DFT results

Calculations on hexagonal GdZnGe [P6_3/mmc] with r²SCAN yield a states at the Fermi level of 0.18 per eV per atom.

Calculations on rhombohedral BaMgPdAg [R3m] with r²SCAN yield a states at the Fermi level of 0.34 per eV per atom.

With r²SCAN, we obtain for orthorhombic MgPd4Au [Cmmm] a states at the Fermi level of 0.58 per eV per atom.

Calculations on Y6As5F [C2/m] with r²SCAN yield a states at the Fermi level of 0.29 per eV per atom.

Calculations on rhombohedral Mg2Pd3Bi2 [R3m] with r²SCAN yield a states at the Fermi level of 0.37 per eV per atom.

With r²SCAN, we obtain for Zn5GaAl6 [C2/m] a states at the Fermi level of 0.32 per eV per atom.

With r²SCAN, we obtain for monoclinic NiPtSb [P2_1/m] a states at the Fermi level of 0.33 per eV per atom.

With r²SCAN, we obtain for hexagonal YbCo6Ge6 [P6/mmm] a states at the Fermi level of 0.50 per eV per atom.

Calculations on monoclinic Nb5V5Si6 [Pm] with r²SCAN yield a states at the Fermi level of 0.60 per eV per atom.

With r²SCAN, we obtain for tetragonal Sc3GeN [P4/mbm] a states at the Fermi level of 0.56 per eV per atom.

Calculations on hexagonal V4CoAuC2 [P-6m2] with r²SCAN yield a states at the Fermi level of 0.70 per eV per atom.

Calculations on tetragonal SrPdSnSi2 [I4mm] with r²SCAN yield a states at the Fermi level of 0.34 per eV per atom.

Calculations on tetragonal LaPd2Ga2 [P4/nmm] with r²SCAN yield a states at the Fermi level of 0.65 per eV per atom.

Calculations on La5PTe4 [I4/mmm] with r2SCAN+rVV10 yield a states at the Fermi level of 0.54 per eV per atom.

Calculations on tetragonal W2RhB2 [P4/mbm] with r²SCAN yield a states at the Fermi level of 0.33 per eV per atom.

Calculations on orthorhombic Pb3RuO7 [Cmmm] with r²SCAN yield a states at the Fermi level of 0.17 per eV per atom.

Calculations on SrScBi2 [R-3m] with r2SCAN+rVV10 yield a states at the Fermi level of 0.53 per eV per atom.

Calculations on monoclinic BaCa2Ge2 [P2_1/m] with r²SCAN yield a states at the Fermi level of 0.26 per eV per atom.

With r²SCAN, we obtain for cubic PrMg [Pm-3m] a states at the Fermi level of 1.05 per eV per atom.

Calculations on LuPtSn [P-62m] with r²SCAN yield a states at the Fermi level of 0.29 per eV per atom.

Calculations on tetragonal HfTiAgAu [P4mm] with r²SCAN yield a states at the Fermi level of 0.55 per eV per atom.

Calculations on Ho4Co3Ga16 [P4/mmm] with r²SCAN yield a states at the Fermi level of 0.16 per eV per atom.

With r2SCAN+rVV10, we obtain for Ba2TeSe3 [Immm] a states at the Fermi level of 0.15 per eV per atom.

With r²SCAN, we obtain for rhombohedral Ba3Pd2Ag7 [R-3m] a states at the Fermi level of 0.52 per eV per atom.

Calculations on SrAu3Ge3 [P21/m] with r²SCAN yield a states at the Fermi level of 0.29 per eV per atom.

With r²SCAN, we obtain for monoclinic Ca2Ni3Zn2 [C2/m] a states at the Fermi level of 0.51 per eV per atom.

Calculations on tetragonal MnCu4Zn15 [P4/mmm] with r²SCAN yield a states at the Fermi level of 0.23 per eV per atom.

Calculations on orthorhombic Ti6Co5Ir [Immm] with r²SCAN yield a states at the Fermi level of 0.61 per eV per atom.

Calculations on tetragonal Sr2Cu4AgAs3 [P-4m2] with r²SCAN yield a states at the Fermi level of 0.25 per eV per atom.

Calculations on tetragonal ScMgRh [I4mm] with r²SCAN yield a states at the Fermi level of 0.20 per eV per atom.

With r²SCAN, we obtain for rhombohedral CuSn2SeS3 [R-3m] a states at the Fermi level of 0.39 per eV per atom.

Calculations on hexagonal ThIrGa [P-62m] with r²SCAN yield a states at the Fermi level of 0.57 per eV per atom.